Simulation summary

1. K2CuSb (No. 63): DFT (r2SCAN) formation energy -0.4 eV per atom